Simulation summary

With HSE06, we obtain for the vacancy–germanium complex (Vac(O)–Ge(Y)) in cubic Y2O3 (space group Ia-3, #206) (charge 0, spin 1/2, on the Y site with 6 O at a mean 2.28 Å, about C1 symmetry, nucleus: Y with 5 O at 2.21 to 2.30 Å, 3.79 Å from the atom with the most spin) (remark: this charge is never the stable one; the isotropic part lacks core polarization) a smallest-magnitude principal component of A(⁸⁹Y) of -48.9 MHz, a ⁸⁹Y hyperfine A-tensor eigenvalue of second-largest magnitude of -50.0 MHz and a largest-magnitude principal value of the ⁸⁹Y hyperfine tensor of -64.2 MHz.